Relaxed structures from a DFT study of an Al vacancy near the interface of Si3N4 on the polar faces of Al0.25Ga0.75N

They can include metastable forms and reference structures, such as a clean host or a free molecule. Learned potentials proposed many of the starting structures, and made any amorphous part.

A periodic cell (Al19Ga55H21N146Si50, charge -1, net moment 2 μB), relaxed in r2SCAN:
291
Lattice="11.4786 0 0 -0.4415 11.4701 0 -0.3003 -0.2072 23.7841" pbc="T T T"
H 7.369 10.329 0.011
N 9.977 1.142 0.324
N 0.037 6.69 0.524
N 9.173 4.423 0.677
N 6.985 2.013 0.812
N 3.837 2.744 0.839
N 6.093 5.047 0.768
N 2.132 8.909 0.836
N 10.565 9.703 0.806
N 4.311 11.099 0.777
N 0.777 3.685 0.866
N 8.304 7.38 0.918
N 5.251 8.065 0.913
N 3.127 5.832 0.966
N 7.487 10.425 1.009
Ga 8.801 2.468 1.17
N 1.65 0.429 1.297
Ga 10.138 7.875 1.311
Al 9.28 11.04 1.276
Ga 6.569 0.293 1.396
Ga 5.692 3.213 1.402
Ga 2.534 4.118 1.438
Ga 10.955 4.88 1.398
Ga 7.847 5.571 1.44
Ga 1.792 7.047 1.353
Al 0.812 10.134 1.441
Ga 3.419 0.963 1.473
Al 4.78 6.292 1.452
Ga 6.997 8.652 1.533
Ga 3.907 9.351 1.493
N 8.814 2.523 3.232
N 9.252 10.952 3.218
N 10.968 4.874 3.327
N 10.115 7.865 3.284
N 0.885 10.065 3.339
N 6.556 0.212 3.36
N 3.542 0.965 3.409
N 5.677 3.338 3.367
N 2.611 4.08 3.407
N 7.841 5.557 3.369
N 4.85 6.347 3.378
N 1.748 7.122 3.369
N 6.968 8.625 3.449
N 3.916 9.33 3.423
N 0.425 1.749 3.585
Ga 1.747 0.425 3.927
Ga 10.095 1.247 3.914
Ga 7.024 2.026 3.901
Ga 0.84 3.579 3.94
Ga 9.218 4.287 3.939
Al 3.065 5.845 3.908
Ga 10.552 9.668 3.927
Ga 3.92 2.78 3.995
Al 6.106 5.07 3.974
Ga -0.023 6.629 3.986
Ga 8.349 7.351 3.965
Al 5.24 8.091 4.01
Al 2.164 8.85 4
Ga 7.484 10.446 3.951
Ga 4.389 11.146 4.034
N 3.018 5.856 5.848
N 1.732 0.448 5.917
N 10.109 1.233 5.895
N 7.005 1.965 5.892
N 3.913 2.758 5.94
N 0.796 3.566 5.926
N 9.266 4.307 5.901
N 6.123 5.053 5.863
N -0.016 6.572 5.945
N 8.353 7.368 5.909
N 5.211 8.139 5.894
N 2.185 8.855 5.903
N 10.555 9.661 5.882
N 7.444 10.463 5.915
N 4.396 11.133 5.99
Al 6.572 0.222 6.523
Ga 0.409 1.745 6.53
Ga 8.777 2.507 6.504
Ga 5.691 3.264 6.526
Ga 2.587 4.063 6.519
Al 10.995 4.812 6.515
Ga 7.891 5.565 6.491
Ga 4.79 6.329 6.513
Al 1.737 7.099 6.489
Ga 10.128 7.883 6.528
Ga 6.996 8.653 6.497
Al 3.913 9.372 6.523
Ga 9.229 10.925 6.538
Ga 3.482 0.969 6.568
Ga 0.851 10.144 6.555
N 6.553 0.22 8.433
N 11.003 4.797 8.416
N 7.839 5.56 8.431
N 1.739 7.1 8.383
N 6.958 8.631 8.446
N 3.935 9.334 8.415
N 3.441 1.006 8.533
N 0.433 1.704 8.52
N 8.77 2.507 8.453
N 5.647 3.288 8.491
N 2.626 4.013 8.486
N 4.84 6.321 8.477
N 10.118 7.917 8.474
N 0.859 10.192 8.53
N 9.226 10.918 8.494
Ga 9.211 4.316 9.023
Al 6.12 5.037 9.046
Ga -0.028 6.607 9.023
Ga 8.327 7.365 9.01
Al 5.235 8.095 9.027
Ga 10.104 1.241 9.1
Ga 6.994 2.002 9.088
Al 3.914 2.763 9.101
Ga 0.854 3.52 9.122
Ga 3.034 5.819 9.088
Ga 2.167 8.86 9.114
Ga 7.442 10.413 9.081
Ga 4.326 11.138 9.064
Al 1.732 0.459 9.162
Ga 10.571 9.697 9.19
N 9.201 4.314 10.948
N 6.136 5.004 10.941
N -0.011 6.645 10.947
N 8.35 7.384 10.921
N 5.217 8.089 10.915
N 10.077 1.297 11.05
N 3.912 2.769 11.002
N 2.971 5.845 11.038
N 7.438 10.413 11.045
N 4.272 11.05 11.005
N 1.697 0.457 11.092
N 7.046 1.982 11.063
N 0.825 3.497 11.127
N 2.187 8.808 11.082
N 10.566 9.758 11.212
Ga 10.974 4.868 11.522
Ga 6.472 0.169 11.591
Al 0.36 1.709 11.648
Al 8.794 2.58 11.574
Ga 5.678 3.233 11.632
Ga 7.869 5.622 11.577
Ga 4.79 6.273 11.555
Ga 10.104 7.903 11.601
Ga 6.989 8.598 11.561
Al 3.935 9.269 11.607
Ga 3.485 0.972 11.706
Al 1.675 7.073 11.676
Ga 2.609 4.06 11.78
Ga 9.137 11.029 11.756
Ga 0.951 10.121 11.869
H 0.235 1.506 13.225
H 3.735 1.129 13.287
N 6.09 0.005 13.42
N 8.941 2.943 13.381
N 10.792 5.2 13.448
N 6.975 8.278 13.446
N 8.073 5.769 13.493
N 5.004 6.107 13.453
N 1.39 7.153 13.545
N 9.989 7.816 13.493
N 4.054 8.693 13.554
N 5.572 3.143 13.726
N 2.947 4.274 13.655
N 9.016 -0.004 13.802
N 1.571 9.833 13.814
H -0.02 4.532 13.871
Si 9.146 4.564 13.93
H 6.543 3.392 13.95
Si 8.391 7.414 14.004
Si 5.483 7.617 14.041
H 4.259 9.625 13.951
Si -0.218 6.839 14.116
Si 4.549 4.654 14.213
H 0.437 2.643 14.29
Si 2.378 8.344 14.316
Si 5.591 1.339 14.446
H 9.316 10.973 14.356
Si 6.951 11.183 14.487
Si 8.831 1.721 14.563
N 0.542 3.386 14.995
N 7.252 1.385 15.141
Si 2.164 3.895 15.117
Si 0.885 10.602 15.109
N 1.512 0.803 15.377
N 10.659 10.643 15.528
N 9.195 4.315 15.597
N 3.359 2.732 15.704
N 8.455 7.853 15.709
N 4.646 0.459 15.768
N 10.088 1.832 15.762
N 5.677 7.653 15.751
N 6.579 10.174 15.786
N 4.696 4.831 15.945
N -0.394 6.784 15.864
Si 10.609 3.452 16.024
N 2.797 8.043 16.001
Si -0.115 0.801 16.142
Si 3.008 1.174 16.147
H 9.034 5.106 16.208
N 1.938 5.251 16.239
Si 7.025 8.584 16.294
Si 9.795 7.576 16.748
Si 4.359 7.923 16.747
N 1.273 10.017 16.746
Si 4.521 3.34 16.843
Si 5.256 10.861 16.781
H 6.41 2.066 16.934
Si 0.488 5.744 17.005
Si 3.427 5.39 17.054
Si -0.379 10.193 17.152
N 4.231 9.57 17.382
N 11.065 4.2 17.464
Si 2.495 9.159 17.455
N 5.678 2.363 17.585
H 6.799 6.041 17.689
N 2.573 1.352 17.793
N 10.291 8.905 17.785
N -0.16 0.308 17.86
N 9.385 6.423 17.935
N 4.04 6.697 17.948
N 6.83 0.117 18.033
N 7.066 8.757 18.002
N 3.469 3.998 18.051
H 2.009 0.619 18.196
N 0.594 6.74 18.436
H 8.713 2.132 18.515
Si 7.914 5.986 18.648
Si 7.35 10.352 18.734
Si 2.648 2.729 18.806
Si 10.041 3.876 18.905
Si 5.892 1.273 19.02
N 9.626 2.198 18.957
N 8.334 4.419 19.19
Si 10.555 6.502 19.223
N 2.091 8.844 19.186
Si 10.341 0.679 19.287
N 8.961 10.656 19.333
Si 10.091 9.288 19.489
Si 6.477 8.112 19.568
Si 4.252 6.267 19.678
N 4.952 -0.067 19.812
N 1.282 3.017 19.843
Si 1.592 7.258 19.796
N 10.909 4.968 19.922
N 3.802 2.298 19.977
N 5.407 4.898 20.012
N 2.551 5.852 20.125
N 7.484 6.858 20.098
N 4.869 7.91 20.123
N 6.383 2.475 20.235
N 9.885 7.764 20.161
N 6.603 9.737 20.157
Si 7.096 4.044 20.301
N 2.116 0.319 20.374
N -0.05 9.887 20.442
Si 1.694 10.063 20.432
Si 1.091 4.636 20.491
Si 4.879 3.37 20.618
Si 3.748 0.74 20.657
Si 4.755 9.725 20.658
Si 1.088 1.59 20.938
H -0.414 10.714 20.942
N 10.955 0.926 20.99
Si 8.685 7.375 21.324
N 0.694 7.358 21.401
H 0.145 8.217 21.363
N 3.111 9.875 21.532
Si 7.233 10.107 21.745
N 8.293 0.3 21.832
N 7.335 4.328 22.034
H 7.478 0.855 22.113
N 0.749 4.804 22.181
N 9.536 6.036 22.211
N 8.193 8.763 22.154
N 4.054 0.943 22.334
N 4.492 3.65 22.271
N 5.504 10.133 22.252
Si 9.722 1.252 22.388
N 1.641 2.257 22.44
N 10.084 3.04 22.369
H 5.453 6.141 22.389
Si -0.166 6.23 22.507
Si 8.959 4.4 22.687
Si 5.755 4.755 22.8
Si 4.042 10.831 22.812
Si 3.399 2.417 22.907
Si 0.341 3.328 22.989
H 1.906 8.677 23.598
H 10.212 9.464 23.566
H 7.944 7.318 23.69
H 4.98 7.916 23.676

A periodic cell (Al19Ga55H21N146Si50, charge +1), relaxed in r2SCAN:
291
Lattice="11.4786 0 0 -0.4415 11.4701 0 -0.3003 -0.2072 23.7841" pbc="T T T"
H 7.184 10.352 0.013
N 0.638 0.177 0.09
N 0.016 6.631 0.536
N 9.137 4.448 0.711
N 6.939 2.019 0.785
N 3.791 2.744 0.813
N 6.05 5.053 0.758
N 2.058 8.987 0.787
N 10.427 9.502 0.845
N 4.272 11.101 0.766
N 0.773 3.638 0.852
N 3.08 5.854 0.939
N 8.234 7.38 0.914
N 5.195 8.084 0.898
N 7.431 10.442 0.99
Al 9.229 10.858 1.34
Ga 8.506 2.76 1.427
Ga 5.636 3.266 1.412
Ga 10.968 4.84 1.425
Ga 1.746 7.071 1.358
Ga 10.083 7.727 1.378
Al 0.646 10.108 1.351
Ga 6.568 0.305 1.46
Ga 2.491 4.149 1.461
Ga 7.777 5.622 1.458
Al 4.728 6.307 1.45
Ga 6.938 8.648 1.549
Ga 3.841 9.344 1.491
Ga 3.674 1.029 1.551
N 0.828 10.134 3.227
N 9.195 10.943 3.222
N 8.746 2.545 3.307
N 10.94 4.854 3.335
N 10.072 7.831 3.322
N 6.497 0.227 3.382
N 3.457 0.963 3.385
N 0.369 1.736 3.375
N 5.627 3.335 3.361
N 2.558 4.092 3.407
N 7.793 5.56 3.375
N 4.803 6.351 3.368
N 1.702 7.147 3.354
N 6.917 8.633 3.45
N 3.863 9.339 3.406
Ga 10.133 1.258 3.922
Ga 0.782 3.481 3.943
Al 3.012 5.858 3.927
Ga 10.518 9.655 3.927
Ga 1.614 0.484 3.957
Ga 6.95 2.028 3.993
Ga 3.855 2.813 4.022
Ga 9.197 4.331 3.999
Al 6.057 5.08 3.991
Ga -0.05 6.604 4.014
Ga 8.298 7.356 4.002
Al 5.187 8.092 4.02
Al 2.097 8.887 3.975
Ga 7.434 10.446 3.991
Ga 4.326 11.131 4.064
N 2.98 5.863 5.848
N 1.697 0.45 5.918
N 10.062 1.234 5.898
N 6.96 1.97 5.929
N 3.873 2.758 5.94
N 0.762 3.564 5.931
N 9.232 4.316 5.927
N 6.083 5.054 5.866
N 8.31 7.372 5.925
N 5.168 8.145 5.892
N 2.137 8.871 5.875
N 10.525 9.663 5.868
N 7.402 10.466 5.926
N -0.046 6.571 5.954
N 4.353 11.14 5.989
Ga 0.367 1.751 6.541
Ga 8.75 2.505 6.531
Ga 2.539 4.069 6.536
Al 10.975 4.81 6.538
Ga 7.85 5.569 6.52
Ga 4.751 6.334 6.53
Al 1.704 7.111 6.497
Ga 10.097 7.884 6.538
Ga 6.953 8.654 6.521
Al 3.867 9.373 6.532
Ga 9.197 10.931 6.549
Al 6.532 0.22 6.555
Ga 3.436 0.973 6.592
Ga 5.644 3.276 6.56
Ga 0.815 10.152 6.573
N 6.524 0.22 8.446
N 10.981 4.799 8.43
N 7.813 5.562 8.445
N 1.718 7.106 8.382
N 3.909 9.336 8.415
N 3.416 1.008 8.541
N 0.409 1.704 8.523
N 8.745 2.509 8.466
N 5.618 3.292 8.504
N 2.604 4.015 8.491
N 4.817 6.324 8.481
N 10.095 7.919 8.474
N 6.933 8.633 8.455
N 0.835 10.194 8.534
N 9.203 10.917 8.495
Ga 9.19 4.32 9.039
Ga -0.047 6.61 9.033
Ga 8.306 7.368 9.025
Al 5.211 8.098 9.04
Ga 10.083 1.241 9.111
Ga 6.971 2.004 9.105
Al 3.887 2.765 9.12
Ga 0.832 3.519 9.137
Al 6.096 5.042 9.065
Ga 3.01 5.822 9.099
Ga 2.145 8.861 9.126
Ga 7.421 10.414 9.094
Ga 4.298 11.138 9.083
Al 1.706 0.461 9.177
Ga 10.548 9.697 9.202
N 8.342 7.384 10.93
N 5.209 8.091 10.922
N 3.899 2.767 11.013
N 9.19 4.317 10.957
N 6.125 5.004 10.952
N 2.963 5.844 11.042
N -0.018 6.646 10.952
N 7.429 10.413 11.048
N 4.259 11.05 11.017
N 1.685 0.457 11.102
N 10.066 1.297 11.053
N 7.034 1.982 11.068
N 0.816 3.497 11.136
N 2.181 8.805 11.084
N 10.556 9.756 11.215
Ga 10.965 4.869 11.527
Ga 6.464 0.167 11.594
Al 8.783 2.581 11.576
Ga 5.668 3.231 11.639
Ga 7.857 5.623 11.591
Ga 4.78 6.277 11.562
Ga 10.098 7.902 11.609
Ga 6.983 8.6 11.57
Al 3.928 9.269 11.62
Ga 3.473 0.971 11.722
Al 0.347 1.71 11.659
Al 1.669 7.07 11.68
Ga 2.602 4.061 11.789
Ga 9.129 11.028 11.76
Ga 0.946 10.116 11.868
H 0.216 1.512 13.236
H 3.738 1.127 13.299
N 6.1 -0.001 13.424
N 8.939 2.944 13.38
N 10.797 5.196 13.454
N 8.079 5.77 13.505
N 5.018 6.111 13.455
N 10.003 7.814 13.501
N 6.991 8.286 13.457
N 1.404 7.139 13.553
N 4.073 8.685 13.562
N 5.59 3.14 13.727
N 2.968 4.276 13.659
N 9.028 -0.011 13.794
N 1.608 9.818 13.799
H 6.565 3.389 13.937
H -0.008 4.53 13.865
Si 9.15 4.561 13.934
Si 8.405 7.414 14.009
Si 5.503 7.617 14.047
H 4.268 9.621 13.957
Si -0.205 6.833 14.117
Si 4.572 4.656 14.209
H 0.465 2.656 14.277
Si 2.4 8.327 14.314
H 9.332 10.963 14.337
Si 5.617 1.339 14.444
Si 6.966 11.174 14.482
Si 8.845 1.715 14.552
N 0.573 3.382 14.999
N 7.271 1.377 15.144
Si 2.193 3.896 15.12
Si 0.931 10.592 15.086
N 1.558 0.796 15.346
N 10.7 10.631 15.484
N 9.21 4.307 15.602
N 10.114 1.826 15.739
N 3.395 2.739 15.708
N 8.477 7.852 15.717
N 4.676 0.461 15.771
N 5.703 7.65 15.76
N 6.603 10.172 15.793
N 4.733 4.84 15.941
N -0.369 6.782 15.871
Si 10.632 3.447 16.011
N 2.823 8.032 16.009
Si -0.074 0.797 16.072
Si 3.045 1.175 16.129
H 9.059 5.104 16.205
N 1.969 5.244 16.256
Si 7.049 8.583 16.297
Si 9.819 7.573 16.746
N 1.302 10.014 16.734
Si 4.571 3.347 16.831
Si 4.387 7.926 16.751
Si 5.28 10.859 16.774
H 6.448 2.056 16.917
Si 3.468 5.394 17.05
Si 0.515 5.742 17.003
Si -0.354 10.185 17.108
Si 2.52 9.156 17.445
N 4.256 9.573 17.389
N 11.084 4.202 17.454
N 5.73 2.368 17.58
H 6.808 6.051 17.697
N -0.12 0.311 17.792
N 2.611 1.35 17.776
N 10.321 8.91 17.781
N 9.403 6.428 17.943
N 6.872 0.115 18.032
N 4.076 6.7 17.959
N 7.095 8.762 18.015
N 3.534 4.007 18.054
H 2.043 0.619 18.175
H 8.756 2.14 18.356
N 0.612 6.727 18.452
Si 7.931 5.99 18.645
Si 7.392 10.355 18.731
Si 2.702 2.735 18.768
N 9.616 2.198 18.897
Si 10.051 3.882 18.87
Si 5.944 1.277 19.003
Si 10.375 0.691 19.156
N 8.35 4.424 19.191
Si 10.571 6.494 19.226
N 2.12 8.835 19.19
N 9.004 10.674 19.329
Si 10.132 9.289 19.482
Si 6.521 8.122 19.574
Si 4.279 6.278 19.677
N 5.014 -0.071 19.821
N 1.337 3.036 19.8
Si 1.611 7.254 19.798
N 10.916 4.948 19.923
N 3.829 2.295 19.97
N 5.436 4.902 20.035
N 2.578 5.856 20.137
N 7.508 6.853 20.109
N 4.913 7.929 20.134
N 6.413 2.469 20.245
N 9.912 7.764 20.173
N 6.675 9.752 20.188
N 2.174 0.308 20.346
Si 7.111 4.046 20.292
Si 1.734 10.054 20.423
Si 1.12 4.639 20.462
N -0.009 9.88 20.451
Si 3.799 0.737 20.634
Si 4.902 3.366 20.61
Si 4.809 9.731 20.654
N 11.036 0.974 20.814
Si 1.173 1.61 20.852
H -0.36 10.711 20.933
Si 8.709 7.348 21.323
N 0.706 7.34 21.428
H 0.162 8.202 21.393
N 3.16 9.872 21.535
Si 7.296 10.07 21.787
N 7.333 4.309 22.045
N 8.452 0.259 22.059
H 7.651 0.886 22.18
Si 9.941 1.196 22.15
N 0.742 4.772 22.16
N 9.541 5.981 22.218
N 8.233 8.724 22.198
N 4.08 0.948 22.325
N 4.492 3.652 22.265
N 5.558 10.157 22.28
N 1.666 2.26 22.391
H 5.467 6.161 22.387
N 10.075 2.916 22.505
Si -0.163 6.199 22.506
Si 8.934 4.364 22.706
Si 5.744 4.766 22.777
Si 4.061 10.836 22.781
Si 3.398 2.416 22.861
Si 0.387 3.312 22.98
H 1.856 8.706 23.553
H 9.995 9.257 23.609
H 7.911 7.347 23.686
H 4.931 7.924 23.66
N 10.641 0.338 23.754

A periodic cell (Al19Ga55H21N146Si50, charge +3), relaxed in r2SCAN:
291
Lattice="11.4786 0 0 -0.4415 11.4701 0 -0.3003 -0.2072 23.7841" pbc="T T T"
H 7.238 10.247 -0.001
N 0.036 6.643 0.534
N 9.149 4.451 0.669
N 6.936 1.998 0.76
N 3.78 2.718 0.811
N 0.728 3.598 0.794
N 6.06 5.045 0.759
N 2.1 8.931 0.799
N 10.52 9.674 0.8
N 4.274 11.089 0.762
N 3.079 5.798 0.922
N 8.266 7.413 0.897
N 5.183 8.043 0.887
N 1.402 0.538 0.993
N 7.4 10.403 0.988
N 0.463 1.152 1.254
Ga 10.125 7.762 1.329
Ga 6.535 0.292 1.45
Ga 8.47 2.784 1.408
Ga 5.62 3.24 1.4
Ga 2.483 4.103 1.447
Ga 10.954 4.838 1.414
Ga 7.792 5.63 1.442
Ga 1.776 7.023 1.376
Ga 3.57 0.976 1.523
Al 4.719 6.267 1.457
Ga 3.875 9.333 1.5
Al 0.755 9.982 1.482
Ga 6.893 8.594 1.561
Al 9.112 10.573 1.558
N 8.76 2.525 3.277
N 5.633 3.314 3.347
N 10.947 4.838 3.318
N 10.088 7.842 3.28
N 0.849 10.092 3.309
N 9.189 10.897 3.322
N 6.503 0.207 3.374
N 3.455 0.941 3.385
N 0.386 1.707 3.405
N 2.553 4.06 3.39
N 7.806 5.549 3.354
N 4.801 6.326 3.365
N 1.716 7.121 3.359
N 3.877 9.32 3.412
N 6.916 8.608 3.452
Al 3.019 5.823 3.941
Ga 1.661 0.452 4.031
Ga 10.115 1.25 3.954
Ga 6.951 2.008 3.993
Ga 3.865 2.784 4.019
Ga 0.792 3.491 3.971
Ga 9.2 4.316 3.996
Al 6.065 5.059 3.987
Ga -0.043 6.591 4.01
Ga 8.311 7.34 4.001
Al 5.187 8.062 4.038
Al 2.133 8.844 4.023
Ga 10.546 9.613 4.013
Ga 7.386 10.416 4.05
Ga 4.327 11.123 4.072
N 10.072 1.219 5.9
N 6.967 1.951 5.923
N 3.878 2.741 5.936
N 0.763 3.541 5.931
N 9.236 4.298 5.916
N 6.091 5.037 5.858
N 2.983 5.837 5.85
N -0.044 6.554 5.943
N 8.323 7.357 5.916
N 5.174 8.124 5.9
N 2.15 8.847 5.903
N 10.535 9.642 5.916
N 1.696 0.436 5.951
N 7.398 10.446 5.957
N 4.355 11.125 5.994
Ga 8.749 2.494 6.543
Al 10.976 4.795 6.546
Ga 7.854 5.553 6.524
Ga 4.756 6.311 6.541
Al 1.709 7.085 6.515
Ga 6.957 8.626 6.543
Al 6.529 0.209 6.577
Ga 3.449 0.962 6.615
Ga 0.368 1.738 6.582
Ga 5.649 3.262 6.565
Ga 2.548 4.048 6.551
Ga 10.101 7.856 6.569
Al 3.88 9.356 6.554
Ga 0.831 10.128 6.616
Ga 9.198 10.915 6.576
N 10.985 4.785 8.429
N 7.818 5.549 8.442
N 1.719 7.088 8.391
N 3.915 9.323 8.428
N 6.524 0.209 8.458
N 0.41 1.691 8.542
N 8.748 2.496 8.468
N 5.62 3.279 8.504
N 2.604 3.998 8.496
N 4.819 6.309 8.484
N 10.1 7.902 8.491
N 6.938 8.615 8.465
N 9.206 10.906 8.508
N 3.417 0.997 8.553
N 0.843 10.181 8.56
Ga 9.193 4.308 9.046
Ga 8.309 7.351 9.043
Ga 10.081 1.23 9.132
Ga 6.971 1.993 9.117
Al 3.891 2.755 9.134
Al 6.1 5.028 9.07
Ga 3.013 5.806 9.11
Ga -0.043 6.593 9.052
Al 5.215 8.083 9.053
Ga 2.152 8.841 9.143
Ga 7.421 10.399 9.106
Ga 4.299 11.124 9.099
Al 1.711 0.451 9.204
Ga 0.833 3.51 9.154
Ga 10.55 9.684 9.222
N 8.345 7.375 10.942
N 5.212 8.082 10.93
N 3.899 2.76 11.025
N 9.19 4.309 10.96
N 6.127 4.995 10.953
N 2.965 5.831 11.048
N -0.016 6.633 10.966
N 4.254 11.041 11.026
N 1.688 0.455 11.131
N 10.065 1.29 11.066
N 7.032 1.973 11.074
N 0.815 3.489 11.143
N 2.184 8.79 11.094
N 7.429 10.402 11.052
N 10.557 9.748 11.225
Ga 10.962 4.857 11.537
Ga 6.464 0.155 11.594
Al 8.779 2.575 11.582
Ga 5.669 3.228 11.647
Ga 7.857 5.613 11.596
Ga 4.783 6.267 11.564
Ga 10.102 7.892 11.62
Ga 6.984 8.591 11.579
Al 3.93 9.258 11.631
Ga 3.482 0.967 11.733
Al 0.343 1.708 11.677
Al 1.672 7.057 11.69
Ga 2.598 4.053 11.798
Ga 9.126 11.019 11.768
Ga 0.948 10.103 11.871
H 3.807 1.148 13.319
H 0.192 1.544 13.258
N 6.084 -0.031 13.417
N 8.926 2.946 13.384
N 10.797 5.18 13.466
N 8.077 5.766 13.507
N 5.012 6.103 13.454
N 10.01 7.802 13.513
N 6.993 8.28 13.465
N 1.408 7.127 13.565
N 4.076 8.674 13.569
N 5.574 3.142 13.725
N 2.942 4.275 13.672
N 9.012 -0.011 13.787
N 1.625 9.81 13.791
H 6.546 3.39 13.949
H -0.012 4.516 13.877
Si 9.142 4.557 13.941
Si 8.408 7.406 14.009
Si 5.503 7.606 14.046
H 4.274 9.612 13.958
Si -0.2 6.816 14.121
Si 4.556 4.653 14.207
H 0.43 2.683 14.298
Si 2.406 8.319 14.313
H 9.318 10.965 14.327
Si 5.58 1.325 14.41
Si 8.812 1.712 14.542
Si 6.951 11.169 14.472
N 7.24 1.372 15.123
N 0.553 3.37 15.058
Si 2.179 3.889 15.138
Si 0.954 10.602 15.064
N 1.574 0.809 15.308
N 10.714 10.648 15.441
N 9.194 4.317 15.614
N 10.072 1.821 15.742
N 3.393 2.748 15.72
N 8.48 7.846 15.72
N 4.664 0.459 15.765
N 5.702 7.645 15.762
N 6.603 10.173 15.792
N 4.724 4.854 15.938
N -0.374 6.752 15.881
Si -0.066 0.828 15.988
Si 10.587 3.435 16.038
N 2.817 8.038 16.018
Si 3.048 1.18 16.123
H 9.03 5.117 16.21
N 1.956 5.225 16.291
Si 7.048 8.582 16.281
Si 9.826 7.578 16.738
N 1.306 10.052 16.733
Si 4.58 3.36 16.823
Si 4.389 7.935 16.75
Si 5.279 10.868 16.759
H 6.449 2.055 16.89
Si 0.507 5.732 17.019
Si 3.472 5.403 17.056
Si -0.357 10.214 17.063
Si 2.523 9.174 17.429
N 4.259 9.584 17.388
N 11.029 4.124 17.523
N 5.744 2.379 17.563
N -0.137 0.374 17.723
H 6.818 6.061 17.721
N 2.608 1.363 17.77
N 10.338 8.933 17.758
N 6.887 0.135 18.016
N 9.423 6.444 17.957
N 4.078 6.712 17.963
N 7.109 8.763 18.001
N 3.561 4.021 18.065
H 2.092 0.611 18.196
N 0.623 6.733 18.454
Si 7.951 6.026 18.657
Si 7.401 10.363 18.689
Si 2.718 2.75 18.756
Si 5.949 1.299 18.982
H 8.574 2.156 18.965
Si 10.044 3.931 18.96
Si 10.441 0.627 19.114
N 8.357 4.45 19.222
Si 10.589 6.524 19.234
N 2.131 8.848 19.18
N 9.024 10.671 19.311
N 9.509 2.154 19.38
Si 10.165 9.3 19.459
Si 6.532 8.145 19.562
Si 4.286 6.313 19.674
N 5.039 -0.05 19.812
N 1.368 3.071 19.808
Si 1.627 7.277 19.79
N 3.842 2.301 19.963
N 5.431 4.935 20.047
N 10.941 4.995 19.96
N 2.59 5.88 20.145
N 7.527 6.891 20.125
N 4.929 7.956 20.131
N 6.425 2.514 20.228
N 9.935 7.796 20.169
N 6.691 9.781 20.156
N 2.206 0.315 20.331
Si 7.072 4.119 20.293
N 0.014 9.902 20.433
Si 1.762 10.065 20.409
Si 1.168 4.677 20.465
Si 3.825 0.747 20.63
Si 4.897 3.384 20.604
Si 4.838 9.761 20.641
N 11.107 0.961 20.749
Si 1.211 1.618 20.823
H -0.356 10.701 20.956
Si 9.65 1.641 21.349
Si 8.728 7.434 21.323
N 0.726 7.372 21.43
H 0.178 8.232 21.387
N 3.192 9.887 21.529
Si 7.33 10.18 21.717
N 8.46 0.442 21.881
N 7.312 4.373 22.04
N 0.774 4.802 22.171
N 9.545 6.065 22.228
N 8.286 8.846 22.177
N 4.083 0.957 22.325
H 7.688 0.968 22.31
N 10.036 3.044 22.293
N 4.48 3.663 22.262
N 5.605 10.22 22.263
N 1.647 2.238 22.386
H 5.416 6.183 22.405
Si -0.145 6.23 22.488
Si 8.918 4.454 22.665
Si 5.72 4.789 22.779
Si 4.088 10.85 22.776
Si 3.398 2.418 22.859
Si 0.36 3.317 22.897
H 4.917 7.879 23.649
H 1.871 8.669 23.562
H 10.059 9.433 23.565
H 7.913 7.366 23.67
